{"formula": "atomic N adsorbed on chlorinated monoclinic HfO2(-111), with 2.3 terminal Cl and 6.9 bridging Cl per nm²", "case": "coverage 0.76 per nm², reacted: NCl (with Cl from the surface, on Hf)", "xc": "HSE06-D3//r2SCAN+rVV10", "remark": "not checked against measurements; other products may be lower", "reactive chemisorption energy, gas-phase reference (negative = exothermic) [eV]": -1.71}